the β-Al0.25Ga1.75O3/β-Al0.75Ga1.25O3 interface grown on β-Ga2O3(−201) was studied in a dielectric-dependent hybrid+SOC, where its electron barrier from the first layer into the second equals 0.402 eV, its theoretical first layer's gap equals 5.247 eV and its theoretical second layer's gap equals 5.731 eV.

Within a dielectric-dependent hybrid+SOC, LaLu0.5Y0.5O3/Ba0.5Pb0.5HfO3 on LaLu0.5Y0.5O3(001) (remark: this method failed a lab check: barrier for electrons) is found to have an electron barrier from the first layer into the second of -2.090 eV.

Within HSE06+SOC, the GaAs0.625Sb0.375/Hg0.3125Mg0.6875S interface grown on GaAs0.625Sb0.375(110) (remark: this method failed a lab check: barrier for electrons) is found to have an electron barrier from the first layer into the second of -0.224 eV.

InAs0.6875P0.3125/InAs on AlSb(001) was studied in HSE06+SOC, where its electron barrier from the first layer into the second equals -0.141 eV, its hole barrier from the first layer into the second equals -0.055 eV, its theoretical first layer's gap equals 0.371 eV and its theoretical second layer's gap equals 0.175 eV.

Within HSE06+SOC, the indium phosphide/In0.8125Al0.1875As0.125P0.875 interface grown on InP(001) is found to have an electron barrier from the first layer into the second of 0.194 eV, a hole barrier from the first layer into the second of -0.005 eV, a theoretical first layer's gap of 1.384 eV and a theoretical second layer's gap of 1.573 eV.

the In0.5Al0.5As/In0.625Al0.375As0.8125P0.1875 interface grown on InP(001) was studied in HSE06+SOC, where its electron barrier from the first layer into the second equals -0.095 eV, its hole barrier from the first layer into the second equals -0.008 eV, its theoretical first layer's gap equals 1.429 eV and its theoretical second layer's gap equals 1.326 eV.

the β-Al1.25In0.5Ga0.25O3/β-Al1.25Ga0.75O3 interface grown on β-Ga2O3(010) was studied in a dielectric-dependent hybrid+SOC, where its electron barrier from the first layer into the second equals 0.865 eV, its theoretical first layer's gap equals 5.590 eV and its theoretical second layer's gap equals 6.367 eV.

Within HSE06+SOC, the In0.75Al0.1875Ga0.0625Sb/indium antimonide interface grown on InSb(001) is found to have an electron barrier from the first layer into the second of -0.137 eV, a hole barrier from the first layer into the second of -0.028 eV, a theoretical first layer's gap of 0.242 eV and a theoretical second layer's gap of 0.077 eV.

the lead hafnate/Sr0.5Ca0.5HfO3 interface grown on PbHfO3(001) was studied in a dielectric-dependent hybrid+SOC (remark: this method failed a lab check: barrier for electrons), where its electron barrier from the first layer into the second equals 1.775 eV.

Within HSE06+SOC, the In0.1875Al0.8125Sb/In0.875Ga0.125As interface grown on GaSb(110) is found to have an electron barrier from the first layer into the second of -1.365 eV, a hole barrier from the first layer into the second of 0.355 eV, a theoretical first layer's gap of 1.187 eV and a theoretical second layer's gap of 0.177 eV.

Within a dielectric-dependent hybrid+SOC, the sodium niobate/La0.5Bi0.5Al0.5Lu0.5O3 interface grown on NaNbO3(001) (remark: this method failed a lab check: barrier for electrons) is found to have an electron barrier from the first layer into the second of 0.988 eV.

Within HSE06+SOC, InP0.375Sb0.625/InAs on GaSb(001) is found to have an electron barrier from the first layer into the second of -0.521 eV, a hole barrier from the first layer into the second of 0.478 eV, a theoretical first layer's gap of 0.305 eV and a theoretical second layer's gap of 0.263 eV.

Within HSE06+SOC, InP/Al0.8125Ga0.1875P0.25Sb0.75 on InP(001) is found to have an electron barrier from the first layer into the second of 0.595 eV, a hole barrier from the first layer into the second of -0.718 eV, a theoretical first layer's gap of 1.384 eV and a theoretical second layer's gap of 1.261 eV.

Ge/ZnS0.4375Te0.5625 on Ge(110) was studied in HSE06+SOC (remark: this method failed a lab check: barrier for electrons), where its electron barrier from the first layer into the second equals 0.389 eV.

Within HSE06+SOC, the AlAs0.625Sb0.375/GaAs0.5Sb0.5 interface grown on InP(110) is found to have an electron barrier from the first layer into the second of -0.347 eV, a hole barrier from the first layer into the second of -0.495 eV, a theoretical first layer's gap of 1.568 eV and a theoretical second layer's gap of 0.726 eV.

Within HSE06+SOC, the InAs0.0625P0.9375/In0.1875Al0.8125As interface grown on InP(001) is found to have an electron barrier from the first layer into the second of 0.507 eV, a hole barrier from the first layer into the second of -0.064 eV, a theoretical first layer's gap of 1.309 eV and a theoretical second layer's gap of 1.753 eV.

Within a dielectric-dependent hybrid+SOC, the β-Al1.25Ga0.75O3/β-Al0.25Ga1.75O3 interface grown on β-Al0.5Ga1.5O3(001) is found to have an electron barrier from the first layer into the second of -0.960 eV, a theoretical first layer's gap of 6.495 eV and a theoretical second layer's gap of 5.348 eV.

Within HSE06+SOC, the Al0.3125Ga0.6875As0.625P0.375/AlAs0.25P0.75 interface grown on AlAs0.25P0.75(001) is found to have an electron barrier from the first layer into the second of -0.437 eV, a hole barrier from the first layer into the second of 0.652 eV, a theoretical first layer's gap of 1.898 eV and a theoretical second layer's gap of 2.113 eV.

the gallium nitride/In0.125Al0.375Ga0.5N interface grown on GaN(0001) was studied in HSE06+SOC, where its electron barrier from the first layer into the second equals 0.037 eV and its theoretical first layer's gap equals 3.223 eV.

the In0.5Al0.5As/In0.5Ga0.5As interface grown on InP(001) was studied in HSE06+SOC, where its electron barrier from the first layer into the second equals -0.501 eV, its hole barrier from the first layer into the second equals -0.276 eV, its theoretical first layer's gap equals 1.429 eV and its theoretical second layer's gap equals 0.652 eV.

Within HSE06+SOC, the In0.4375Al0.5625As/GaAs0.375Sb0.625 interface grown on InP(001) is found to have an electron barrier from the first layer into the second of -0.056 eV, a hole barrier from the first layer into the second of -0.824 eV, a theoretical first layer's gap of 1.528 eV and a theoretical second layer's gap of 0.648 eV.

Within HSE06+SOC, the gallium arsenide/Al0.4375Ga0.5625P0.875Sb0.125 interface grown on GaAs(001) is found to have an electron barrier from the first layer into the second of 0.016 eV, a hole barrier from the first layer into the second of 0.275 eV, a theoretical first layer's gap of 1.304 eV and a theoretical second layer's gap of 1.595 eV.

the potassium niobate/AgTa0.75Nb0.25O3 interface grown on YScO3(001) was studied in a dielectric-dependent hybrid+SOC (remark: this method failed a lab check: barrier for electrons), where its electron barrier from the first layer into the second equals 0.480 eV.

Within HSE06+SOC, the zinc telluride/MgSe0.75Te0.25 interface grown on GaSb(001) is found to have an electron barrier from the first layer into the second of -0.232 eV, a hole barrier from the first layer into the second of 1.185 eV, a theoretical first layer's gap of 1.959 eV and a theoretical second layer's gap of 2.912 eV.

the AlAs0.625P0.375/Al0.8125Ga0.1875As interface grown on GaAs(001) was studied in HSE06+SOC, where its electron barrier from the first layer into the second equals 0.269 eV, its hole barrier from the first layer into the second equals -0.237 eV, its theoretical first layer's gap equals 1.935 eV and its theoretical second layer's gap equals 1.967 eV.

the indium arsenide/Al0.8125Ga0.1875As0.375Sb0.625 interface grown on GaSb(001) was studied in HSE06+SOC, where its electron barrier from the first layer into the second equals 1.152 eV, its hole barrier from the first layer into the second equals -0.144 eV, its theoretical first layer's gap equals 0.263 eV and its theoretical second layer's gap equals 1.271 eV.

Within HSE06+SOC, In0.5625Ga0.4375As0.8125Sb0.1875/Al0.625Ga0.375As0.75Sb0.25 on InP(001) is found to have an electron barrier from the first layer into the second of 0.844 eV, a hole barrier from the first layer into the second of 0.218 eV, a theoretical first layer's gap of 0.407 eV and a theoretical second layer's gap of 1.469 eV.

Within HSE06+SOC, the Al0.8125Ga0.1875As/In0.3125Ga0.6875P interface grown on GaAs(001) is found to have an electron barrier from the first layer into the second of 0.042 eV, a hole barrier from the first layer into the second of -0.049 eV, a theoretical first layer's gap of 1.967 eV and a theoretical second layer's gap of 1.960 eV.

Within HSE06+SOC, the In0.5Ga0.5As0.875P0.125/InAs0.1875P0.8125 interface grown on InP(001) is found to have an electron barrier from the first layer into the second of 0.138 eV, a hole barrier from the first layer into the second of 0.281 eV, a theoretical first layer's gap of 0.747 eV and a theoretical second layer's gap of 1.166 eV.

Within HSE06+SOC, the In0.75Ga0.25Sb/In0.875Ga0.125Sb interface grown on In0.75Ga0.25Sb(001) is found to have an electron barrier from the first layer into the second of 0.023 eV, a hole barrier from the first layer into the second of -0.035 eV, a theoretical first layer's gap of 0.077 eV and a theoretical second layer's gap of 0.065 eV.

Within HSE06+SOC, the In0.4375Ga0.5625P/In0.75Al0.25P interface grown on In0.75Ga0.25P(001) is found to have an electron barrier from the first layer into the second of 0.070 eV, a hole barrier from the first layer into the second of 0.245 eV, a theoretical first layer's gap of 1.652 eV and a theoretical second layer's gap of 1.966 eV.

Within a dielectric-dependent hybrid+SOC, the barium titanate/lead titanate interface grown on LaAl0.75In0.25O3(001) (remark: this method failed a lab check: barrier for electrons) is found to have an electron barrier from the first layer into the second of 0.064 eV.